DFT results

diamond cubic Si (space group Fd-3m), Pt on Si's site, charge +1, spin 1/2, about C3v symmetry, nucleus: Si with 3 Si at 2.35 to 2.38 Å and 1 Pt at 2.36 Å, 3.93 Å from the atom with the most spin, mean of 3 alike; r2SCAN on HSE06 geometries (remark: rough, as it's sensitive to the k-mesh; the isotropic part lacks core polarization); isotropic ²⁹Si hyperfine coupling a -5.40 MHz; axial ²⁹Si hyperfine coupling b (A∥ = a + 2b) -4.06 MHz